Sn2SiGe5 (Cm, No. 8) ((001) biaxial strain, ε = +2%) was studied in PET-MAD-S 1.6 (machine-learned potential), where its V/N equals 26 Å³ per atom.

SrCuPF (P4/nmm) was studied in DFT-LDA (remark: doubtful: it includes the strain energy of another functional's geometry), where its formation enthalpy equals -1.9 eV/atom.

In experiments on unstrained Cu3AsTe4 (phase not stated), the thermal conductivity is 5.9 W/(m K) (300 K). Cu3AsTe4 (I-42m, No. 121) (-2% [100] uniaxial strain) was studied in PET-OMat-S (machine-learned potential) (remark: metallic, and in good metals electrons carry most of the heat; the lattice part leaves out scattering by electrons, so may be too high), where its lattice thermal conductivity at 300 K, averaged over x, y and z equals 3.978 W/(m K), its lattice thermal conductivity perpendicular to the c axis at 300 K equals 4.291 W/(m K), its c-axis component of the lattice thermal conductivity tensor at 300 K equals 3.352 W/(m K) and its mean κ_lat of the monoisotopic crystal at T = 300 K equals 4.032 W/(m K).

Within PBEsol+DMFT, ZrTiSi2 (Pmc21, No. 26) is found to have a largest screened d-shell local moment in the paramagnetic phase of 0.040 Bohr magnetons, a maximum equal-time d-shell moment of 1.623 Bohr magnetons and a mass enhancement m*/m of 1.093.